Within r²SCAN+rVV10, the (001) surface of Ba5As4 (space group Cmce) (ending in 2 Ba over As) is found to have an isotropic surface stress f (tensile positive) of 0.2 N/m.
Within DFT-r2SCAN, the (001) facet of orthorhombic RhSn$_2$ (space group Cmce, no. 64) (outermost layer a half-occupied layer of Sn, subsurface Sn) is found to have an isotropic surface stress f (tensile positive) of -0.1 N/m.